Compound & Space group & experiment & Theory & Result \\
\hline
alpha-Al₂O₃ & - & - & r2SCAN & density-of-states mass of the electrons 0.40 mₑ; density-of-states mass of the holes 5.86 mₑ; electrons' least distance to the next band, among the states near their edge 2.89 eV; electron mass in the lightest direction 0.39 mₑ; electron mass in the heaviest direction 0.42 mₑ; distance from the electrons' edge to the other spin's 0.00 eV \\
GaO(OH) & P6₃mc & - & r2SCAN+rVV10 & density-of-states mass of the electrons 0.32 mₑ; density-of-states mass of the holes 13.37 mₑ; electrons' least distance to the next band, among the states near their edge 1.88 eV; electron mass in the lightest direction 0.30 mₑ; electron mass in the heaviest direction 0.39 mₑ; distance from the electrons' edge to the other spin's 0.00 eV \\
MgS & F-43m & - & r2SCAN & density-of-states mass of the electrons 0.28 mₑ; density-of-states mass of the holes 6.20 mₑ; electrons' least distance to the next band, among the states near their edge 4.28 eV; electron mass in the lightest direction 0.29 mₑ; electron mass in the heaviest direction 0.29 mₑ; distance from the electrons' edge to the other spin's 0.00 eV \\
K₃Mn₂H₂F₅ & Immm & - & r2SCAN+rVV10 & density-of-states mass of the electrons 4.17 mₑ; density-of-states mass of the holes 7.42 mₑ; electrons' least distance to the next band, among the states near their edge 0.00 eV; electron mass in the lightest direction 3.47 mₑ; electron mass in the heaviest direction 12.98 mₑ; distance from the electrons' edge to the other spin's 0.00 eV \\
MgSnF₆ & R3̄ & - & r2SCAN & density-of-states mass of the electrons 0.69 mₑ; density-of-states mass of the holes 22.69 mₑ; electron mass in the lightest direction 0.66 mₑ; electron mass in the heaviest direction 0.72 mₑ; distance from the electrons' edge to the other spin's 0.00 eV; holes' least distance to the next band, among the states near their edge 0.00 eV \\
Cs₂AuI₅ & I4mm & - & r2SCAN+rVV10 & density-of-states mass of the electrons 1.62 mₑ; density-of-states mass of the holes 1.97 mₑ; electrons' least distance to the next band, among the states near their edge 2.26 eV; electron mass in the lightest direction 0.45 mₑ; electron mass in the heaviest direction 20.86 mₑ; distance from the electrons' edge to the other spin's 0.00 eV \\
Ga₂AlGe₃As₃O₁₈ & P321 & - & r2SCAN+rVV10 & density-of-states mass of the electrons 0.23 mₑ; density-of-states mass of the holes 3.41 mₑ; electrons' least distance to the next band, among the states near their edge 2.75 eV; electron mass in the lightest direction 0.22 mₑ; electron mass in the heaviest direction 0.24 mₑ; distance from the electrons' edge to the other spin's 0.00 eV \\
CsRb₂K(TeO₃)₂ & P3̄ & - & r2SCAN+rVV10 & density-of-states mass of the electrons 2.14 mₑ; density-of-states mass of the holes 1.60 mₑ; electrons' least distance to the next band, among the states near their edge 0.50 eV; electron mass in the lightest direction 1.24 mₑ; electron mass in the heaviest direction 1.97 mₑ; distance from the electrons' edge to the other spin's 0.00 eV \\
Sr2HfSiO6 & Fm-3m & - & r2SCAN & density-of-states mass of the electrons 1.84 mₑ; density-of-states mass of the holes 5.15 mₑ; electrons' least distance to the next band, among the states near their edge 0.00 eV; electron mass in the lightest direction 0.82 mₑ; electron mass in the heaviest direction 0.82 mₑ; distance from the electrons' edge to the other spin's 0.00 eV \\
GaCl₃ & Cmce & - & r2SCAN & density-of-states mass of the electrons 0.66 mₑ; density-of-states mass of the holes 7.47 mₑ; electrons' least distance to the next band, among the states near their edge 0.46 eV; electron mass in the lightest direction 0.63 mₑ; electron mass in the heaviest direction 0.73 mₑ; distance from the electrons' edge to the other spin's 0.00 eV \\
Zn₂SiO₄-II & - & - & r2SCAN & density-of-states mass of the electrons 0.36 mₑ; density-of-states mass of the holes 15.27 mₑ; electrons' least distance to the next band, among the states near their edge 3.79 eV; electron mass in the lightest direction 0.36 mₑ; electron mass in the heaviest direction 0.38 mₑ; distance from the electrons' edge to the other spin's 0.00 eV \\
TiGe₂O₆ & P4₂/mnm & - & r2SCAN+rVV10 & density-of-states mass of the electrons 1.20 mₑ; density-of-states mass of the holes 1.58 mₑ; electrons' least distance to the next band, among the states near their edge 1.06 eV; electron mass in the lightest direction 0.57 mₑ; electron mass in the heaviest direction 1.85 mₑ; distance from the electrons' edge to the other spin's 0.00 eV \\
CuMgBeAlS4 & P21/c & - & r2SCAN & density-of-states mass of the electrons 1.12 mₑ; density-of-states mass of the holes 6.11 mₑ; electrons' least distance to the next band, among the states near their edge 0.05 eV; electron mass in the lightest direction 0.50 mₑ; electron mass in the heaviest direction 0.70 mₑ; distance from the electrons' edge to the other spin's 0.00 eV \\
Na₃Ni₂TaO₆ & C2/m & - & r2SCAN+U+rVV10, without spin-orbit coupling, at 300 K & density-of-states mass of the electrons 5.21 mₑ; density-of-states mass of the holes 4.65 mₑ \\
InGa₃(BO₃)₄ & R32 & - & r2SCAN+rVV10 & density-of-states mass of the electrons 0.48 mₑ; density-of-states mass of the holes 11.04 mₑ; electrons' least distance to the next band, among the states near their edge 3.61 eV; electron mass in the lightest direction 0.45 mₑ; electron mass in the heaviest direction 0.57 mₑ; distance from the electrons' edge to the other spin's 0.00 eV \\
LaBiGa₂O₆ & Cmc2₁ & - & r2SCAN & density-of-states mass of the electrons 0.61 mₑ; density-of-states mass of the holes 6.58 mₑ; electrons' least distance to the next band, among the states near their edge 0.58 eV; electron mass in the lightest direction 0.50 mₑ; electron mass in the heaviest direction 0.79 mₑ; distance from the electrons' edge to the other spin's 0.00 eV \\
Li3Cu2Al5S10 & Pna21 & - & r2SCAN & density-of-states mass of the electrons 0.48 mₑ; density-of-states mass of the holes 2.75 mₑ; electrons' least distance to the next band, among the states near their edge 0.00 eV; electron mass in the lightest direction 0.32 mₑ; electron mass in the heaviest direction 0.67 mₑ; distance from the electrons' edge to the other spin's 0.00 eV \\
K6Ta4O13 & P4/mmm & - & a calculation of effective masses (r2SCAN on HSE06's structure, without spin-orbit coupling) & density-of-states mass of the electrons 1.23 mₑ; density-of-states mass of the holes 2.74 mₑ; mean hole mass 2.15 mₑ; electrons' least distance to the next band, among the states near their edge 2.00 eV; electron mass in the lightest direction 0.89 mₑ; electron mass in the heaviest direction 17.18 mₑ \\
14H-SiC & P3m1 & SiC (α, wurtzite, P63mc): electron mass = 0.6 m_e & r2SCAN & density-of-states mass of the electrons 1.15 mₑ; density-of-states mass of the holes 2.35 mₑ; electrons' least distance to the next band, among the states near their edge 0.09 eV; electron mass in the lightest direction 0.34 mₑ; distance from the electrons' edge to the other spin's 0.00 eV; electrons' distance to the next band at their edge 0.11 eV \\
Mg₉Zn₂O₁₀(OH)F & P2/m & - & r2SCAN+rVV10 & density-of-states mass of the electrons 0.58 mₑ; density-of-states mass of the holes 4.73 mₑ; electrons' least distance to the next band, among the states near their edge 0.20 eV; electron mass in the lightest direction 0.39 mₑ; electron mass in the heaviest direction 9.52 mₑ; distance from the electrons' edge to the other spin's 0.00 eV \\
MgBeS₂ & I4̄2d & - & r2SCAN & density-of-states mass of the electrons 0.41 mₑ; density-of-states mass of the holes 1.53 mₑ; electrons' least distance to the next band, among the states near their edge 1.13 eV; electron mass in the lightest direction 0.39 mₑ; electron mass in the heaviest direction 0.49 mₑ; distance from the electrons' edge to the other spin's 0.00 eV \\
CuBe₂AlS₄ & Pmn2₁ & - & r2SCAN & density-of-states mass of the electrons 1.75 mₑ; density-of-states mass of the holes 2.43 mₑ; electrons' least distance to the next band, among the states near their edge 0.06 eV; electron mass in the lightest direction 0.37 mₑ; electron mass in the heaviest direction 0.97 mₑ; distance from the electrons' edge to the other spin's 0.00 eV \\
Mg2Be6Te3Se5 & Pm & - & r2SCAN+rVV10, without spin-orbit coupling, at 300 K & density-of-states mass of the electrons 0.62 mₑ; density-of-states mass of the holes 0.99 mₑ \\
Y₆MoH₆O₆ & R3̄ & - & r2SCAN+rVV10 & density-of-states mass of the electrons 1.36 mₑ; density-of-states mass of the holes 12.17 mₑ; electrons' least distance to the next band, among the states near their edge 0.90 eV; electron mass in the lightest direction 0.48 mₑ; electron mass in the heaviest direction 2.32 mₑ; distance from the electrons' edge to the other spin's 0.00 eV \\